Task: estimate the HSE06 hybrid DFT result for Co2RhIrTa4 in No. 38 (remark: doubtful: it includes the strain energy of another functional's geometry).
Answer: enthalpy of formation -0.21 eV atom⁻¹

Task: estimate the DFT-LDA result for Mn4Co3Ni in P4/mmm.
Answer: enthalpy of formation 0.14 eV atom⁻¹

Q: What does MACE-MPA-0 (machine-learned potential) give for VPb2 in P6222 (remark: not the ground state; doubtful: it relaxed to a cell whose proportions differ from the given one's by over 8%)?
A: The enthalpy of formation is 0.54 eV atom⁻¹.

Q: What does PBEsol+D3(BJ) give for AlGaPSb in Pm (remark: doubtful: it includes the strain energy of another functional's geometry)?
A: The enthalpy of formation is -0.18 eV atom⁻¹.